First-principles data

Crystal, Space group, System, Functional, Remark, Result, measured
Cd4HgS2TeSe2, Cm, -, Stillinger-Weber (force field), -, mean atomic volume 27.7 Å3/atom, -
Mg5Y, R32, "(10-10) surface, 8.0 Å film", mTASK, -, density of states within about 0.2 eV of the Fermi energy 0.522 states/eV per atom, -
MnAu6Ag2, C2/m, "(100) facet, 8.6 Å thick film", HSE06, doubtful: it includes the strain energy of another functional's geometry, specific surface energy 1.01 J/m^2, -
Pt9Pd2Sb, P4/mmm, "neutral Pd-on-Pt antisite (PdPt) (site 4 of 4), supercell size: 24 atoms, reference: pure elements", PBEsol, -, formation energy E_f -0.24 eV, -
SnS2, Fd-3m, -, HSE06@PBE, -, theoretical bandgap energy 2.03 eV, "SnS2 (P-3m1): band gap 2.28 eV (single crystal, 300 K, indirect, XPS and IPES)"
Ga6AlPAs6, R3m, "neutral missing Ga atom (VGa) (site 3 of 6), supercell size: 42 atoms, reference: pure elements", PBEsol, doubtful, formation energy E_f 3.20 eV, -
Ag4Sn3Se8, R-3m, -, PBEsol, -, density of states within about 0.4 eV of the Fermi energy 0.305 states/eV per atom, -
ScNiC2, P4/nmm, "(100) facet, 5.0 Å thick film", HSE06, doubtful: it includes the strain energy of another functional's geometry, specific surface energy 2.11 J/m^2, -
La2Zn3Al6, P-62m, "(10-10) surface, 20.1 Å film", r2SCAN+SOC, -, density of states within about 0.2 eV of the Fermi energy 0.417 states/eV per atom, -
VPd4Cu3, Pmma, "vanadium-site Nb (Nb_V), 1/4 substitution", PBEsol, doubtful, substitutional energy -0.49 eV, -
Zr3W3N4, C2, "neutral Zr-on-W antisite (ZrW) (site 2 of 2), supercell size: 30 atoms, reference: pure elements", PET-OMAD-S (machine-learned potential), -, formation energy E_f -2.58 eV, -
C2BiO3, C2/m, "neutral missing C atom (VC), supercell size: 36 atoms, reference: pure elements", MACE-MPA-0+D3(BJ) (machine-learned potential), -, formation energy E_f 0.12 eV, -